{"compound": "tetragonal Al2Co2IrFeTi2", "space_group": "P-4m2, tetragonal", "method": "LDA", "remark": "doubtful: it includes the strain energy of another functional's geometry", "formation energy [eV atom⁻¹]": -0.74}
{"compound": "trigonal Ag2YbLiP2", "space_group": "P-3m1, trigonal", "method": "BEEF-vdW", "remark": "doubtful: differences from other cells or methods may come from unequal k-meshes, smearings or other settings", "formation energy [eV atom⁻¹]": -0.59}
{"compound": "tetragonal ZnNa2SiTe4", "space_group": "I-4, tetragonal", "method": "PET-OMat-S+D3(BJ) (machine-learned potential)", "formation energy [eV atom⁻¹]": -0.46}
{"compound": "tetragonal Li2MgSiTe4", "space_group": "I-42m, tetragonal", "method": "vdW-DF-cx", "formation energy [eV atom⁻¹]": -0.59}
{"compound": "CsRb3Na2Li2Te4", "space_group": "Fmm2", "method": "r²SCAN", "formation energy [eV atom⁻¹]": -1.23}
{"compound": "monoclinic Ga5Al3C6", "space_group": "Pm, monoclinic", "method": "PET-MAD-S 1.6 (machine-learned potential)", "formation energy [eV atom⁻¹]": 0.17}
{"compound": "tetragonal AgSc2", "space_group": "I4/mmm, tetragonal", "method": "r²SCAN", "formation energy [eV atom⁻¹]": -0.15}
{"compound": "orthorhombic Sn2AlGaBa3", "space_group": "Imm2, orthorhombic", "method": "PET-MAD-S 1.6 (machine-learned potential)", "formation energy [eV atom⁻¹]": -0.71}